First-principles data

Formula & Symmetry & Case & Functional & Remark & Result \\
\hline
Ba2TmNbO6 & Fm-3m & - & HISS & - & spin polarization near the Fermi level -100 %; largest single-site spin moment (m_max) 1.948 μ_B \\
δ-AuSn & P63/mmc & V substituting for Au, 1 in 16 & optB88-vdW & - & spin polarization near the Fermi level 6.88 %; largest single-site spin moment (m_max) 2.520 μ_B \\
(100) Gd₂Pd₂In surface & P4/mbm, No. 127 & thickness t = 3.8 Å & GGA-PBEsol & - & spin polarization near the Fermi level -61.40 %; largest single-site spin moment (m_max) 6.900 μ_B \\
Co₃Si & P6₃/mmc, No. 194 & Be replacing Si (Be_{Si}), substituted fraction x = 1/6 & OFR2 & - & spin polarization near the Fermi level -58.54 %; largest single-site spin moment (m_max) 1.379 μ_B \\
CaPtGa₂ & - & (010) slab, about 10 Å thick, with europium in place of the outermost calcium & GGA-PBEsol & - & spin polarization near the Fermi level 37.76 %; largest single-site spin moment (m_max) 6.809 μ_B \\
CoAl5 & P-3m1 & - & HISS & doubtful: the cells may be in different spin or electronic states, so their differences needn't come from the stated change & spin polarization near the Fermi level 6.51 %; largest single-site spin moment (m_max) 1.764 μ_B \\
(110) IrCoGe₂ surface & Fm-3m, No. 225 & thickness t = 8.5 Å & HSE & doubtful & spin polarization near the Fermi level 8.92 % \\
LaNiO3 & R-3c & - & r²SCAN & - & spin polarization near the Fermi level 90.90 % \\
(11-20) Ni₂Cu₄Al surface & R3m, No. 160 & thickness t = 6.4 Å & r²SCAN & - & spin polarization near the Fermi level -37.64 % \\
B2 CoGa & Pm-3m & Ta substituting for Co, 1 in 16 & r²SCAN & doubtful & spin polarization near the Fermi level 15.92 %; total magnetic moment per cell 7.696 μ_B; largest single-site spin moment (m_max) 1.249 μ_B \\
CrPt₂Pd & P4/mmm, No. 123 & Ni replacing Cr (Ni_{Cr}), substituted fraction x = 1/8 & r²SCAN & - & spin polarization near the Fermi level 29.10 %; largest single-site spin moment (m_max) 3.303 μ_B \\
WPt₆Ni & P4/mmm, No. 123 & - & MS0 & doubtful & spin polarization near the Fermi level -25.25 %; largest single-site spin moment (m_max) 1.278 μ_B \\
Pd₂NiAu & P4/mmm, No. 123 & - & AM05 & doubtful: the average over energy may be far from the value at the Fermi level itself, and can even change the other way & spin polarization near the Fermi level -50.70 % \\
Fe₄Co₃ & - & (001) slab, slab thickness ca. 10 Å, Miller indices {100} in the underlying cubic lattice, Cr substitution at the outermost Fe positions & GGA-PBEsol & doubtful & spin polarization near the Fermi level 40.47 % \\
Ag₂MnAlS₄ & I-4, No. 82 & neutral Ag vacancy (V_{Ag}) (site 2 of 2), supercell of 32 atoms & DFT-LDA & - & spin polarization near the Fermi level 92.90 %; total magnetic moment per cell 15 μ_B; largest single-site spin moment (m_max) 4.051 μ_B \\
(10-10) hexagonal GdPdAl surface & - & thickness t = 6.2 Å & HSE & - & spin polarization near the Fermi level 3.12 %; largest single-site spin moment (m_max) 7.137 μ_B \\
(10-10) Fe₂Co₃Ga surface & P-3m1, No. 164 & thickness t = 6.9 Å & r²SCAN & doubtful & spin polarization near the Fermi level -1.30 % \\
NpAsS & P4/nmm & (100) surface, 7.6 Å film & r²SCAN & - & spin polarization near the Fermi level 91.49 %; largest single-site spin moment (m_max) 3.969 μ_B \\
Pt & Fm-3m & Fe substituting for Pt, 1 in 27 & rev-vdW-DF2 & - & spin polarization near the Fermi level -4.51 %; largest single-site spin moment (m_max) 3.264 μ_B \\
FeCoNi4 & Pmm2 & (110) surface, 4.0 Å film & HSE & doubtful & spin polarization near the Fermi level -1.13 % \\
RuI₃ & P6₃/mcm, No. 193 & Co replacing Ru (Co_{Ru}), substituted fraction x = 1/6 & r²SCAN & - & spin polarization near the Fermi level -17.12 %; total magnetic moment per cell 0.943 μ_B; largest single-site spin moment (m_max) 0.709 μ_B \\
YbRh₂ & Fd-3m, No. 227 & neutral Rh vacancy (V_{Rh}), supercell of 24 atoms & GGA-PBEsol & - & spin polarization near the Fermi level -23.55 %; largest single-site spin moment (m_max) 0.240 μ_B \\
(110) IrCo₂Ga surface & F-43m, No. 216 & thickness t = 4.1 Å & GGA-PBEsol & doubtful & spin polarization near the Fermi level -60.37 % \\
Pt2NiCu3 & C2/m & Fe substituting for Pt, 1 in 12 & r²SCAN & doubtful: the run may have ended in a false, metastable or unconverged electronic or spin state & spin polarization near the Fermi level -8.37 %; total magnetic moment per cell 3.707 μ_B \\